Simulation summary

1. HfTa5C6 [C2/m], dilute-limit W incorporation: DFT-r2SCAN enthalpy of solution of W 0.47 eV, solution enthalpy ΔH_sol of W at the solid solubility limit 0.83 eV, change in crystal volume on incorporating a single tungsten impurity -1.6 Å^3
2. MgGa2SiN4 [Pmn21], (110) slab, against: TiO2: r2SCAN+rVV10 (remark: about 0.8 eV more on a face of like energy) semilocal IP 5.54 eV, χ (semilocal DFT) 1.77 eV
3. B2 SmRh: DFT-r2SCAN shear modulus G 21 GPa, Young's modulus E 60 GPa
4. In(IO3)2(OH)·H2O [P-1]: r2SCAN+rVV10 E_form -0.87 eV/atom
5. Ag8Hg16In7ZrSe32 [P1], (001) slab: r2SCAN+rVV10 (remark: perhaps lowered by a distortion) specific surface energy 0.40 J/m^2
6. rutile-type CrO2: r2SCAN+U E_form -2.08 eV/atom [expt.: formation enthalpy -598 kJ/mol (298 K)]
7. Nb6InBi [Pm-3], (110) slab: DFT-r2SCAN specific surface energy 1.93 J/m^2
8. Ca4NiO6 [R-3c]: DFT-r2SCAN crystal density 3.96 g/cm^3, E_hull (compound itself excluded from the hull) -9 meV per atom, cohesive energy 5.37 eV/atom
9. Cu2SnTeS2 [Cmc21], (010) surface: DFT-r2SCAN work function φ 5.14 eV
10. TlSb15Br48 [Cm], (110) slab: r2SCAN+rVV10 specific surface energy 0.16 J/m^2
11. BaMn2Si2O7 [C2/c]: r2SCAN+U calculated lowest direct bandgap 3.22 eV, calculated fundamental gap including spin–orbit effects 3.14 eV
12. Hg7In32MoSe24 [P1]: r2SCAN+rVV10 magnetic moment per atom 0.00 μ_B/atom